When the decomposition of adsorbed CO$_{2}$ to adsorbed CO and adsorbed O on silicon-terminated tetragonal MoSi$_{2}$(112) with 7.3 preadsorbed oxygen atoms per square nanometer (1.24 nm² cell) is calculated with harmonic transition-state theory on r2SCAN+rVV10//rev-vdW-DF2 (remark: the same calculation in rev-vdW-DF2 missed its lab check on clean surfaces' barriers; the layer has a lower arrangement that the search missed; the surface itself rearranges; counts from the reactant's rearranged layer; the top may be too high, as its layer is in a higher form than the reactant's; may include a further rebuilding of the surface; any barrier to entering the layer is left out; only an estimate, as no saddle converged), the log10 of the reaction probability per collision from the gas (300 °C, if the layer doesn't block it) is 0.0.
We ran harmonic transition-state theory on RPBE//rev-vdW-DF2 on the reaction Ir(MeCp)(chd)* → Ir(chd)* + (MeCp)* on Ir(111) precovered with 5.0 O per nm² (1.61 nm² cell, chd: 1,3-cyclohexadiene) (remark: the barrier may be too high, as the path starts above the reactants' lowest state; any barrier to entering the layer is left out; DFT didn't follow the whole path; may be too fast, as any rise to the separated fragments isn't counted) and found that its log10 of the reaction probability per collision from the gas (300 °C, if the layer doesn't block it) is -17.2.
We ran harmonic transition-state theory on optB88-vdW//rev-vdW-DF2 on the reaction HCOOH* → HCOO* + H* on Mo(110) precovered with 6.2 O per nm² (1.12 nm² cell) (remark: the same calculation in rev-vdW-DF2 missed its lab check on clean surfaces' barriers; the barrier may be too high, as the path starts above the reactants' lowest state; any barrier to entering the layer is left out) and found that its log10 of the reaction probability per collision from the gas (300 °C, if the layer doesn't block it) is 0.0.
When RuO$_{4}$(ads) → RuO$_{3}$(ads) + O(ads) on Ru(0001) at a NH precoverage of 7.9 nm⁻² (1.02 nm² cell) is calculated with harmonic transition-state theory on optB88-vdW//rev-vdW-DF2 (remark: the same calculation in rev-vdW-DF2 missed its lab check on clean surfaces' barriers; the layer rearranges into a higher form than its reference, and a lower one may exist; may be too fast, as any rise to the separated fragments isn't counted), the log10 of the reaction probability per collision from the gas (300 °C, if the layer doesn't block it) is 0.0.
We ran harmonic transition-state theory on RPBE//rev-vdW-DF2 on the reaction Al(CH3)3* → Al(CH3)2* + CH3* on Al/Ni-terminated NiAl(110) precovered with 2.4 acac per nm² (1.64 nm² cell, acac: acetylacetonate) (remark: may be too fast, as any rise to the separated fragments isn't counted) and found that its log10 of the reaction probability per collision from the gas (300 °C, if the layer doesn't block it) is -19.5.
When the reaction Rh(acac)3* → Rh(CH3C(O)CHC(CH2)O)(acac)2* + H* on Rh(111) precovered with 5.1 H per nm² (1.57 nm² cell, acac: acetylacetonate) is calculated with harmonic transition-state theory on rev-vdW-DF2 (remark: this method missed its lab check on clean surfaces' barriers; any barrier to entering the layer is left out; may be too fast, as any rise to the separated fragments isn't counted), the log10 of the reaction probability per collision from the gas (300 °C, if the layer doesn't block it) is 0.0.
We ran harmonic transition-state theory on r2SCAN+rVV10//rev-vdW-DF2 on the reaction TiI4* → TiI3* + I* on Si-terminated C54-TiSi2(111) precovered with 10.3 Cl per nm² (1.36 nm² cell) (remark: the same calculation in rev-vdW-DF2 missed its lab check on clean surfaces' barriers; the layer has a lower arrangement that the search missed; the surface itself rearranges; counts from the reactant's rearranged layer; the top may be too high, as its layer is in a higher form than the reactant's; may include a further rebuilding of the surface; may be too fast, as any rise to the separated fragments isn't counted) and found that its log10 of the reaction probability per collision from the gas (300 °C, if the layer doesn't block it) is -13.4.
We ran harmonic transition-state theory on r2SCAN+rVV10//rev-vdW-DF2 on the reaction CoCp2* → Co(Cp)* + (Cp)* on Al/Co-terminated CoAl(110) (remark: the same calculation in rev-vdW-DF2 missed its lab check on barriers; the saddle has no imaginary mode on a rigid slab; the energy of spin polarization is rev-vdW-DF2's; DFT didn't follow the whole path; the slab's lower magnetic state isn't used) and found that its log10 of the reaction probability per collision from the gas (300 °C) is -1.8.
We ran harmonic transition-state theory on rev-vdW-DF2 on the reaction Cu(hfac)(vtms)* → Cu(hfac)* + vtms* on Al-terminated θ-CuAl2(001) precovered with 5.5 CH3 per nm² (1.83 nm² cell, hfac: hexafluoroacetylacetonate, vtms: vinyltrimethylsilane, SiC5H12) (remark: this method missed its lab check on clean surfaces' barriers; the saddle has no imaginary mode on a rigid slab; the surface itself rearranges; the layer rearranges into a higher form than its reference, and a lower one may exist; may be too fast, as any rise to the separated fragments isn't counted; further bonds break past the saddle) and found that its log10 of the reaction probability per collision from the gas (300 °C, if the layer doesn't block it) is 0.0.
We ran harmonic transition-state theory on r2SCAN+rVV10//rev-vdW-DF2 on the reaction Ni(tmeda)Cl2* → Ni(CH3N(CH2)CH2CH2N(CH3)CH3)Cl2* + H* on Ni/Si-terminated NiSi(111) precovered with 2.6 Si per nm² (1.54 nm² cell, tmeda: tetramethylethylenediamine) (remark: the same calculation in rev-vdW-DF2 missed its lab check on clean surfaces' barriers; may be too fast, as any rise to the separated fragments isn't counted; may be bound too weakly, as this method favours another spin) and found that its log10 of the reaction probability per collision from the gas (300 °C) is -8.5.